Sc5Sb in Cmmm | r2SCAN | absorption of a small sphere in water (400 to 700 nm) 20 μm²/μm³ | absorption of a small sphere in water (700 to 1350 nm) 7.5 μm²/μm³
Ba5Sb2O10 in Cmc21 | r2SCAN | hole mass (along c) 24 m_e | hole mass (along a) 28 m_e
HfTi3N4 in Cmmm | HSE06 | computed band gap 0.00 eV
Sr2AuAl in Amm2 | r2SCAN | mean Bader charge (Sr) 1.29 e | mean Bader charge (Au) -2.40 e | mean Bader charge (Al) -0.19 e
CaLaO(BO3) in Pnma | r2SCAN | electrons per atom (filled shells, O 2p) 5.0 | band centre from the valence band top (filled shells, O 2p) -2.11 eV
Mg2InGa9 in P4/mmm | r2SCAN | reflectance (450 nm) 90 % | reflectance (550 nm) 90 % | reflectance (633 nm) 90 % | reflectance (650 nm) 90 %
Sr8As5Cl in I-4 | r2SCAN+rVV10 | electrons per atom (filled shells, As 4s) 1.8 | band centre from the valence band top (filled shells, As 4s) -9.19 eV | electrons per atom (filled shells, As 4p) 5.0 | band centre from the valence band top (filled shells, As 4p) -1.14 eV | electrons per atom (filled shells, Cl 3p) 5.7 | band centre from the valence band top (filled shells, Cl 3p) -5.52 eV
Ca12Zn5In in Immm | r2SCAN | formation energy -0.21 eV per atom